According to r2SCAN, MoAlO4 (No. 65) (fixed MoInO4 cell) has a wavenumber of the lowest-lying optical phonon at the Brillouin zone centre (negative if imaginary) of -245.0 cm⁻¹.
According to PBEsol, LaYPt2B2N2 (P4mm) has a wavenumber of the lowest-lying optical phonon at the Brillouin zone centre (negative if imaginary) of 51.92 cm⁻¹, a phonon-limited basal-plane resistivity at 300 K of 33.09 μΩ cm, a ρ_ph(300 K) along c of 24.68 μΩ cm, an electron-phonon mass enhancement parameter λ of 0.674 and a mean free path of electrons at 300 K of 5.377 nm.